Calculated properties

NaAgSe (Pnma) / r2SCAN+rVV10 / cell volume per atom: 21 A^3/atom
SnSeS (P-3m1) / r2SCAN+rVV10 / cell volume per atom: 25 A^3/atom
Al2N3H3 (Imm2) / HSE06 / cell volume per atom: 9 A^3/atom
Ba2Cu2Ga (P-3m1) / r2SCAN / cell volume per atom: 31 A^3/atom
ScNiAs (F-43m) / PBEsol / cell volume per atom: 16 A^3/atom
Rb5LaO4 (Pmmn) / r2SCAN / cell volume per atom: 26 A^3/atom
LaNi4Be (P-6m2) / r2SCAN / cell volume per atom: 14 A^3/atom
RbLuZnF6 (F-43m) / r2SCAN / cell volume per atom: 16 A^3/atom